Relaxed structures from a DFT study of interstitial Al at the C core of the 90° Shockley partial in SiC (F-43m)

They can include metastable forms and reference structures, such as a clean host or a free molecule. Learned potentials proposed many of the starting structures, and made any amorphous part.

The defect in the dipole's cell (AlC288Si288, charge +2, net moment 1 μB), relaxed in r2SCAN:
577
Lattice="15.0888 -15.1411 0.0158 16.9147 15.1411 -0.0209 0 0 12.3218" pbc="T T T"
C 15.717 -12.932 0.02
Si 17.47 -12.288 0.018
C 12.048 -10.429 0.024
C 17.397 -10.403 0.011
Si 13.849 -9.781 0.016
C 8.441 -7.877 0.022
C 13.819 -7.889 0.011
Si 15.607 -7.258 0.007
Si 10.243 -7.23 0.006
C 15.634 -5.368 0.004
Si 22.669 -4.818 0.008
Si 6.6 -4.695 0.015
C 22.685 -2.946 0.005
C 27.846 -2.889 0.014
C 6.527 -2.806 0.01
Si 2.887 -2.2 0.017
C 2.634 -0.313 0.039
C 14.282 -0.314 -0.002
Si 0.841 0.317 0.012
Si 6.059 0.359 0.021
Si 23.51 2.759 0.024
Si 29.081 2.82 0.019
Si 12.821 2.903 -0.005
C 18.152 4.729 -0.004
C 23.555 4.671 0.029
C 12.865 4.771 0
Si 14.627 5.38 -0.003
Si 19.944 5.351 0.001
Si 25.345 5.356 -0.004
C 9.34 7.248 -0.01
C 19.967 7.247 0.002
C 14.635 7.26 0.001
Si 11.101 7.862 0.012
Si 16.401 7.886 -0.002
Si 21.753 7.884 0.008
C 11.076 9.738 0.035
C 16.367 9.774 -0.003
C 21.733 9.783 0
Si 12.826 10.366 0.004
Si 18.133 10.404 -0.005
C 18.041 12.294 -0.009
Si 14.503 12.881 -0.013
Si 24.42 -2.348 0.101
Si 10.91 0.504 0.136
C 27.209 2.129 0.055
C 24.463 -0.492 0.3
Al 25.711 0.841 0.932
Si 8.814 0.507 1.168
C 20.035 -10.368 1.531
C 16.488 -7.889 1.547
C 21.778 -7.88 1.533
Si 18.257 -7.26 1.542
Si 23.549 -7.29 1.543
C 18.275 -5.38 1.54
C 23.542 -5.433 1.546
C 12.964 -5.346 1.549
Si 20.043 -4.776 1.539
Si 9.365 -4.658 1.512
Si 14.767 -4.727 1.545
C 20.102 -2.893 1.532
C 14.867 -2.836 1.544
C 9.408 -2.733 1.451
Si 21.859 -2.328 1.544
Si 16.677 -2.208 1.533
Si 11.332 -2.15 1.526
C 21.992 -0.43 1.5
C 26.998 -0.428 1.504
C 16.915 -0.321 1.518
Si 18.728 0.304 1.486
Si 30.244 0.305 1.549
C 3.267 2.226 1.54
C 13.643 2.222 1.536
C 18.955 2.191 1.521
C 8.449 2.321 1.467
Si 20.782 2.796 1.525
Si 4.99 2.902 1.52
Si 10.2 2.95 1.522
Si 15.419 2.851 1.534
C 15.493 4.738 1.537
C 20.847 4.699 1.538
C 10.22 4.8 1.534
Si 6.701 5.401 1.506
Si 11.987 5.388 1.538
Si 17.271 5.367 1.536
C 11.987 7.256 1.547
C 17.291 7.257 1.538
Si 13.747 7.878 1.542
Si 19.07 7.888 1.54
C 13.715 9.759 1.544
C 19.044 9.783 1.538
Si 15.47 10.39 1.54
Si 20.824 10.427 1.539
C 15.386 12.279 1.535
Si 17.131 12.923 1.533
C 16.931 14.817 1.533
C 13.068 -12.943 1.569
Si 14.841 -12.295 1.563
C 14.744 -10.409 1.557
Si 16.515 -9.773 1.552
Si 11.182 -9.75 1.569
C 11.141 -7.863 1.554
Si 7.54 -7.224 1.565
Si 12.942 -7.238 1.553
C 7.549 -5.299 1.552
Si 25.286 -4.799 1.603
C 3.831 -2.818 1.561
Si 26.987 -2.282 1.574
Si 5.616 -2.146 1.573
C 5.347 -0.259 1.618
C 11.75 -0.299 1.586
Si 3.497 0.34 1.571
Si 13.49 0.331 1.554
C 24.369 2.073 1.648
C 26.267 4.766 1.562
Si 22.648 5.325 1.566
C 22.668 7.244 1.55
C 25.249 -2.903 1.666
Si 26.463 2.962 1.665
Si 23.656 0.14 1.909
C 9.09 -0.277 2.893
Si 8.6 -2.103 3.023
Si 21.24 0.254 3.049
Si 7.582 2.948 3.015
C 7.582 4.804 3.041
C 15.726 -12.929 3.104
Si 17.479 -12.287 3.101
C 12.074 -10.402 3.105
C 17.4 -10.404 3.092
Si 13.86 -9.767 3.1
Si 19.156 -9.763 3.082
C 8.44 -7.871 3.108
C 13.829 -7.88 3.092
C 19.131 -7.892 3.081
Si 15.612 -7.253 3.088
Si 20.894 -7.28 3.076
Si 10.239 -7.217 3.095
C 15.638 -5.366 3.084
C 20.895 -5.422 3.077
C 10.254 -5.299 3.075
Si 22.66 -4.856 3.083
Si 12.078 -4.699 3.089
Si 17.419 -4.741 3.081
Si 6.652 -4.636 3.098
C 22.659 -3.027 3.075
C 17.51 -2.854 3.077
C 27.863 -2.893 3.105
C 12.157 -2.804 3.096
C 6.648 -2.673 3.096
Si 2.88 -2.202 3.097
Si 14.012 -2.189 3.087
Si 19.289 -2.239 3.075
C 2.645 -0.311 3.098
C 14.283 -0.307 3.107
C 19.481 -0.347 3.061
C 29.418 -0.328 3.091
Si 0.856 0.32 3.092
Si 10.861 0.349 3.089
Si 16.084 0.323 3.079
Si 27.624 0.289 3.075
C 21.655 2.138 3.088
C 11.014 2.24 3.057
C 16.279 2.211 3.071
C 27.31 2.203 3.122
C 5.826 2.35 3.072
Si 18.076 2.839 3.066
Si 12.786 2.859 3.071
Si 29.105 2.851 3.102
C 12.844 4.741 3.076
C 18.157 4.732 3.072
C 23.554 4.665 3.121
Si 9.344 5.403 3.068
Si 14.615 5.365 3.076
Si 19.95 5.356 3.077
Si 25.344 5.366 3.125
C 14.628 7.249 3.079
C 9.339 7.26 3.074
C 19.977 7.259 3.078
Si 11.104 7.863 3.088
Si 16.396 7.88 3.079
Si 21.769 7.902 3.086
C 11.086 9.73 3.107
C 16.364 9.769 3.079
C 21.764 9.823 3.079
Si 12.834 10.366 3.091
Si 18.13 10.402 3.078
C 18.037 12.292 3.075
Si 14.498 12.911 3.079
Si 24.337 -2.351 3.247
Si 6.021 0.5 3.22
Si 23.531 2.744 3.204
C 23.791 -0.514 3.729
Si 8.112 0.511 4.253
C 22.262 -0.517 4.398
Si 14.84 -12.292 4.65
C 14.747 -10.405 4.64
C 20.033 -10.365 4.632
Si 11.161 -9.766 4.647
Si 16.517 -9.771 4.634
C 11.141 -7.868 4.631
C 16.49 -7.887 4.628
C 21.778 -7.88 4.617
Si 18.259 -7.258 4.622
Si 23.547 -7.285 4.63
Si 7.539 -7.222 4.648
Si 12.939 -7.242 4.631
C 12.966 -5.351 4.624
C 18.279 -5.38 4.62
C 23.543 -5.426 4.633
C 7.548 -5.3 4.639
Si 20.05 -4.777 4.616
Si 9.362 -4.659 4.628
Si 14.768 -4.729 4.624
C 20.116 -2.901 4.611
C 3.814 -2.836 4.631
C 14.87 -2.841 4.622
C 9.4 -2.735 4.622
Si 21.882 -2.347 4.602
Si 26.971 -2.268 4.629
Si 16.675 -2.207 4.618
Si 5.582 -2.147 4.634
C 26.769 -0.364 4.556
C 16.907 -0.321 4.618
Si 13.425 0.343 4.644
Si 18.694 0.313 4.604
Si 30.238 0.314 4.631
C 3.261 2.226 4.631
C 13.631 2.225 4.615
C 18.939 2.201 4.609
C 8.441 2.322 4.55
Si 15.415 2.848 4.611
Si 20.761 2.819 4.616
Si 4.986 2.908 4.625
Si 10.195 2.904 4.595
C 15.49 4.737 4.615
C 20.838 4.715 4.62
C 26.285 4.722 4.637
C 10.216 4.771 4.603
Si 22.641 5.338 4.647
Si 6.702 5.399 4.592
Si 11.981 5.377 4.617
Si 17.27 5.364 4.614
C 11.984 7.248 4.625
C 17.289 7.254 4.618
C 22.665 7.252 4.629
Si 13.747 7.87 4.621
Si 19.068 7.883 4.619
C 13.718 9.747 4.624
C 19.04 9.776 4.617
Si 15.47 10.391 4.621
Si 20.818 10.418 4.618
C 15.386 12.281 4.619
Si 17.132 12.926 4.618
C 16.942 14.822 4.619
C 13.072 -12.933 4.659
Si 25.298 -4.82 4.668
C 25.277 -2.957 4.713
Si 11.289 -2.151 4.651
C 5.174 -0.286 4.688
C 11.568 -0.268 4.693
Si 3.435 0.332 4.657
C 24.573 2.139 4.728
Si 26.354 2.827 4.679
Si 25.004 0.26 4.921
C 7.831 -0.286 5.962
Si 21.467 0.257 6.028
Si 19.313 -2.228 6.142
Si 8.321 -2.138 6.097
C 19.602 -0.341 6.089
Si 16.069 0.324 6.149
Si 27.58 0.265 6.11
C 21.682 2.154 6.123
C 5.878 2.254 6.148
Si 18.068 2.843 6.148
Si 7.591 2.934 6.103
C 7.581 4.79 6.126
Si 9.345 5.386 6.143
C 9.34 7.242 6.15
C 15.725 -12.928 6.191
Si 17.474 -12.284 6.184
C 12.06 -10.412 6.184
C 17.401 -10.398 6.174
Si 13.846 -9.773 6.18
Si 19.154 -9.745 6.165
C 8.441 -7.88 6.185
C 13.823 -7.882 6.172
C 19.137 -7.872 6.162
Si 15.609 -7.254 6.169
Si 20.905 -7.26 6.157
Si 10.24 -7.235 6.173
C 15.637 -5.365 6.165
C 20.922 -5.385 6.159
C 10.268 -5.328 6.155
Si 22.694 -4.796 6.172
Si 6.6 -4.694 6.178
Si 12.085 -4.713 6.165
Si 17.423 -4.738 6.16
C 22.745 -2.908 6.166
C 27.847 -2.91 6.168
C 6.528 -2.805 6.172
C 12.186 -2.823 6.161
C 17.521 -2.848 6.155
Si 2.887 -2.201 6.182
Si 14.019 -2.196 6.161
C 2.639 -0.312 6.209
C 14.277 -0.313 6.162
C 29.376 -0.337 6.151
Si 0.847 0.32 6.191
Si 6.061 0.36 6.182
C 16.27 2.212 6.153
C 27.278 2.161 6.192
C 11.07 2.349 6.15
Si 23.534 2.758 6.214
Si 29.061 2.837 6.179
Si 12.82 2.903 6.155
C 18.15 4.732 6.156
C 23.548 4.679 6.184
C 12.864 4.771 6.159
Si 25.348 5.341 6.179
Si 14.626 5.38 6.158
Si 19.943 5.354 6.161
C 19.966 7.249 6.161
C 14.635 7.259 6.162
Si 11.102 7.853 6.169
Si 16.4 7.885 6.159
Si 21.753 7.885 6.168
C 11.08 9.721 6.192
C 16.367 9.772 6.161
C 21.733 9.784 6.16
Si 12.828 10.356 6.162
Si 18.133 10.403 6.159
C 18.042 12.293 6.159
Si 14.48 12.904 6.154
Si 24.514 -2.33 6.306
Si 10.91 0.504 6.297
C 25.049 -0.504 6.729
Si 8.814 0.507 7.329
C 26.58 -0.494 7.49
C 9.407 -2.734 7.612
C 22.133 -0.389 7.608
Si 18.734 0.309 7.648
C 8.449 2.319 7.628
C 13.06 -12.937 7.73
Si 14.827 -12.295 7.726
C 14.741 -10.408 7.719
C 20.034 -10.37 7.693
Si 11.134 -9.8 7.723
Si 16.512 -9.772 7.713
C 11.128 -7.888 7.715
C 16.489 -7.887 7.708
C 21.774 -7.886 7.694
Si 12.929 -7.252 7.713
Si 18.26 -7.255 7.703
Si 23.544 -7.301 7.702
Si 7.541 -7.227 7.725
C 23.538 -5.452 7.707
C 12.96 -5.354 7.71
C 18.283 -5.373 7.699
C 7.549 -5.3 7.714
Si 20.056 -4.762 7.697
Si 9.365 -4.66 7.673
Si 14.764 -4.73 7.706
C 20.131 -2.876 7.686
C 3.833 -2.819 7.723
C 14.866 -2.838 7.705
Si 21.9 -2.285 7.689
Si 26.96 -2.333 7.711
Si 11.331 -2.15 7.688
Si 16.678 -2.206 7.693
Si 5.617 -2.147 7.735
C 11.748 -0.3 7.748
C 16.917 -0.319 7.68
Si 3.504 0.341 7.735
Si 13.488 0.331 7.716
Si 30.189 0.309 7.693
C 3.269 2.225 7.704
C 13.642 2.223 7.697
C 18.951 2.196 7.68
Si 26.266 2.729 7.723
Si 20.779 2.804 7.681
Si 4.991 2.902 7.682
Si 10.2 2.948 7.683
Si 15.417 2.852 7.696
C 15.492 4.739 7.698
C 20.843 4.706 7.697
C 26.243 4.664 7.71
C 10.22 4.797 7.694
Si 22.645 5.331 7.721
Si 6.699 5.398 7.667
Si 11.987 5.384 7.699
Si 17.27 5.367 7.697
C 11.986 7.25 7.709
C 22.666 7.249 7.71
C 17.29 7.256 7.7
Si 13.746 7.874 7.704
Si 19.07 7.887 7.701
C 13.712 9.754 7.707
C 19.045 9.781 7.7
Si 15.465 10.391 7.7
Si 20.825 10.426 7.7
C 15.374 12.279 7.695
Si 17.119 12.925 7.694
C 16.9 14.818 7.695
Si 25.286 -4.848 7.768
C 25.258 -3.003 7.846
C 5.351 -0.26 7.78
C 24.374 2.101 7.798
Si 23.878 0.229 7.949
C 9.09 -0.278 9.054
Si 21.309 0.259 9.145
Si 27.408 0.26 9.142
Si 19.153 -9.765 9.243
C 19.128 -7.893 9.242
Si 15.606 -7.258 9.247
Si 20.891 -7.283 9.236
Si 10.235 -7.229 9.25
C 15.637 -5.369 9.243
C 20.892 -5.425 9.236
C 10.253 -5.306 9.236
Si 22.656 -4.864 9.236
Si 12.076 -4.703 9.249
Si 17.42 -4.74 9.238
C 22.656 -3.038 9.223
C 17.518 -2.852 9.232
Si 14.011 -2.191 9.248
Si 19.302 -2.231 9.222
Si 8.6 -2.104 9.185
C 19.523 -0.341 9.201
C 29.284 -0.339 9.195
Si 0.852 0.319 9.236
Si 16.086 0.323 9.239
C 21.647 2.148 9.242
C 11.013 2.239 9.218
C 16.278 2.212 9.233
C 27.243 2.159 9.248
C 5.827 2.349 9.233
Si 18.076 2.84 9.226
Si 29.04 2.822 9.235
Si 7.582 2.946 9.177
Si 12.786 2.858 9.233
C 12.844 4.741 9.239
C 18.156 4.732 9.235
C 7.581 4.8 9.201
Si 25.346 5.333 9.248
Si 9.343 5.398 9.23
Si 14.615 5.365 9.239
Si 19.95 5.355 9.238
C 14.627 7.249 9.243
C 9.337 7.252 9.236
C 19.977 7.258 9.241
Si 16.396 7.879 9.239
Si 21.769 7.903 9.246
C 16.363 9.766 9.238
C 21.764 9.823 9.24
Si 18.129 10.4 9.237
C 18.035 12.29 9.231
Si 14.468 12.907 9.226
C 15.721 -12.93 9.263
Si 17.475 -12.288 9.262
C 12.051 -10.425 9.261
C 17.397 -10.406 9.252
Si 13.839 -9.781 9.255
C 8.44 -7.887 9.263
C 13.82 -7.89 9.251
Si 6.652 -4.637 9.259
C 27.839 -2.897 9.266
C 12.156 -2.806 9.257
C 6.649 -2.674 9.258
Si 2.878 -2.203 9.255
C 2.643 -0.312 9.253
C 14.283 -0.307 9.268
Si 10.86 0.348 9.251
Si 23.504 2.765 9.308
C 23.541 4.679 9.283
Si 11.104 7.847 9.255
C 11.084 9.705 9.279
Si 12.823 10.357 9.252
Si 24.335 -2.374 9.37
Si 6.024 0.5 9.381
C 23.801 -0.543 9.742
Si 8.112 0.511 10.416
C 22.276 -0.528 10.516
Si 21.875 -2.356 10.741
Si 18.713 0.309 10.746
Si 30.216 0.304 10.72
C 8.441 2.321 10.712
C 16.927 14.819 10.746
C 13.038 -12.947 10.802
Si 14.824 -12.3 10.802
C 14.736 -10.414 10.797
C 20.031 -10.367 10.792
Si 11.152 -9.779 10.796
Si 16.51 -9.777 10.792
C 11.138 -7.878 10.792
C 16.484 -7.893 10.788
C 21.774 -7.885 10.777
Si 18.254 -7.262 10.781
Si 23.543 -7.291 10.79
Si 7.54 -7.227 10.8
Si 12.935 -7.248 10.789
C 12.965 -5.355 10.784
C 18.274 -5.383 10.779
C 23.532 -5.434 10.793
C 7.548 -5.303 10.798
Si 20.044 -4.781 10.773
Si 25.286 -4.829 10.828
Si 9.362 -4.661 10.786
Si 14.767 -4.732 10.783
C 20.109 -2.903 10.765
C 3.814 -2.837 10.79
C 14.872 -2.843 10.78
C 9.4 -2.736 10.782
Si 26.944 -2.287 10.797
Si 11.289 -2.152 10.811
Si 16.679 -2.209 10.773
Si 5.581 -2.148 10.794
C 26.722 -0.375 10.758
C 5.173 -0.287 10.847
C 16.919 -0.322 10.772
Si 3.434 0.331 10.813
Si 13.425 0.342 10.804
C 3.26 2.224 10.79
C 13.632 2.224 10.777
C 18.941 2.199 10.769
Si 15.416 2.848 10.772
Si 20.759 2.813 10.766
Si 26.321 2.82 10.785
Si 4.985 2.906 10.784
Si 10.195 2.904 10.757
C 15.49 4.736 10.777
C 20.838 4.711 10.785
C 26.277 4.709 10.795
C 10.216 4.771 10.766
Si 22.639 5.341 10.802
Si 6.7 5.396 10.752
Si 11.982 5.375 10.782
Si 17.27 5.363 10.776
C 11.984 7.245 10.794
C 17.289 7.253 10.779
C 22.664 7.252 10.793
Si 13.745 7.871 10.785
Si 19.069 7.882 10.781
C 13.714 9.752 10.788
C 19.04 9.775 10.777
Si 15.468 10.388 10.776
Si 20.818 10.417 10.778
C 15.381 12.278 10.764
Si 17.128 12.923 10.766
C 25.247 -2.962 10.87
C 11.568 -0.268 10.854
Si 24.887 0.242 10.922
C 24.546 2.136 10.868
C 7.83 -0.286 12.124
C 19.599 -0.348 12.243
Si 21.462 0.237 12.175
Si 27.746 0.175 12.23
Si 19.151 -9.749 12.324
C 19.13 -7.878 12.323
Si 20.898 -7.269 12.317
C 20.904 -5.4 12.32
C 10.269 -5.327 12.315
Si 12.087 -4.712 12.324
Si 17.419 -4.742 12.32
C 17.517 -2.852 12.314
C 12.187 -2.823 12.321
Si 14.022 -2.197 12.32
Si 19.307 -2.235 12.298
Si 8.32 -2.138 12.257
C 29.481 -0.358 12.285
Si 16.075 0.322 12.304
C 21.683 2.137 12.287
C 16.272 2.21 12.313
C 5.878 2.254 12.309
C 11.07 2.349 12.312
Si 18.07 2.84 12.308
Si 7.591 2.934 12.264
C 7.581 4.791 12.287
Si 9.345 5.389 12.304
